formula, symmetry, system, method, remark, result
Heusler LaAg₂In, -, "under biaxial strain of +2.25% in the (110) plane, other dimensions fixed", LAK, -, electronic density of states near the Fermi level (within about 0.2 eV) 0.351 states/eV per atom; average Fermi velocity 6.535 10⁵ m/s
ordered Si₀.₅Ge₀.₁₂₅Sn₀.₃₇₅, P2, -, PBEsol, -, electronic density of states near the Fermi level (within about 0.2 eV) 0.041 states/eV per atom
Ag₅CuSn₂, Pmm2, +1.5% uniaxial strain parallel to [100], SCAN, -, electronic density of states near the Fermi level (within about 0.2 eV) 0.241 states/eV per atom
MgCu₂, Fd3̄m, pressure: 10 GPa, PBE, -, electronic density of states near the Fermi level (within about 0.2 eV) 0.409 states/eV per atom
Ti2IrCo2Al, Amm2, -0.75% biaxial strain in the (100) plane, vdW-DF-cx, -, electronic density of states near the Fermi level (within about 0.2 eV) 0.766 states/eV per atom; E_strained − E_unstrained 1.128 meV per atom; mean in-plane normal stress in the tension-positive convention -1.774 GPa
ReSeTe, P6̄m2, -, PBEsol, -, electronic density of states near the Fermi level (within about 0.2 eV) 0.963 states/eV per atom
Zr₂AgIn, P4mm, -, r2SCAN+SOC, -, electronic density of states near the Fermi level (within about 0.2 eV) 0.755 states/eV per atom; average Fermi velocity 3.624 10⁵ m/s
MnFePd3Co3, P2/m, +4.5% biaxial strain in the (010) plane, LDA, -, electronic density of states near the Fermi level (within about 0.2 eV) 1.048 states/eV per atom; spin polarization near EF -47.50 %; largest local spin magnetic moment μ_spin 3.303 Bohr magnetons
Cd₂SnSe₂Te, Imm2, -, PBEsol, -, electronic density of states near the Fermi level (within about 0.2 eV) 0.224 states/eV per atom
WNbP₂Br₂, P6̄m2, (0001) plane strained biaxially by +1.6%, LDA, -, electronic density of states near the Fermi level (within about 0.2 eV) 0.668 states/eV per atom; E_strained − E_unstrained 4.997 meV per atom; mean in-plane normal stress in the tension-positive convention 2.574 GPa
TaNbMoP3, P-6, -, LDA, -, electronic density of states near the Fermi level (within about 0.2 eV) 0.414 states/eV per atom
Co₂PtNiSi₄, Pm, pressure: 4.5 GPa, PBEsol, -, electronic density of states near the Fermi level (within about 0.2 eV) 0.292 states/eV per atom
Zn₃AsSb, Pm3̄m, -, r2SCAN, doubtful, electronic density of states near the Fermi level (within about 0.2 eV) 0.803 states/eV per atom
TaNb2WRu2, P4mm, -0.75% biaxial strain in the (110) plane, PBEsol, -, electronic density of states near the Fermi level (within about 0.2 eV) 0.800 states/eV per atom; E_strained − E_unstrained 2.249 meV per atom; mean in-plane normal stress in the tension-positive convention -2.879 GPa
B2 MgAg, Pm3̄m, (111) plane strained biaxially by +0.75%, PBEsol, -, electronic density of states near the Fermi level (within about 0.2 eV) 0.288 states/eV per atom; average Fermi velocity 12.83 10⁵ m/s; E_strained − E_unstrained 1.077 meV per atom; mean in-plane normal stress in the tension-positive convention 1.291 GPa
TaPtS₂Se₂, C2/m, -, LDA, -, electronic density of states near the Fermi level (within about 0.2 eV) 0.586 states/eV per atom
Ta4NbC5, I4/mmm, -, optB88-vdW, -, electronic density of states near the Fermi level (within about 0.2 eV) 0.331 states/eV per atom
NbN (niobium nitride), Fm3̄m, -, optB88-vdW, -, electronic density of states near the Fermi level (within about 0.2 eV) 0.467 states/eV per atom; average Fermi velocity 8.405 10⁵ m/s
PdSb (palladium antimonide), P6₃/mmc, wurtzite starting geometry, WC, -, electronic density of states near the Fermi level (within about 0.2 eV) 0.690 states/eV per atom
CdVN₂, R3̄m, lattice parameters set to MnVN₂ values, r2SCAN, doubtful, electronic density of states near the Fermi level (within about 0.2 eV) 0.170 states/eV per atom; spin polarization near EF 99.98 %
MnP-type iron arsenide, Pnma, (010) plane strained biaxially by -1.2%, WC, doubtful, electronic density of states near the Fermi level (within about 0.2 eV) 0.344 states/eV per atom
Sc₂SeTe₂, R3̄m, -, PBE, -, electronic density of states near the Fermi level (within about 0.2 eV) 0.114 states/eV per atom
CoRu3Si4, Pm, +0.75% uniaxial strain along [100], PBE, -, electronic density of states near the Fermi level (within about 0.2 eV) 0.612 states/eV per atom; spin polarization near EF -2.85 %; largest local spin magnetic moment μ_spin 0.489 Bohr magnetons; E_strained − E_unstrained 0.593 meV per atom; axial stress under uniaxial loading (tensile positive) 2.045 GPa
Hf₂ZrC₃, P3̄m1, -, PBEsol, -, electronic density of states near the Fermi level (within about 0.2 eV) 0.144 states/eV per atom; isotropically averaged Drude plasma energy 3.388 eV; intraband plasma energy for polarisation parallel to the basal plane 3.374 eV; Drude plasma energy ħω_p along the c axis 3.415 eV; direction-averaged ρλ 28.89 10⁻¹⁶ Ω m²; ρλ perpendicular to the c-axis 29.19 10⁻¹⁶ Ω m²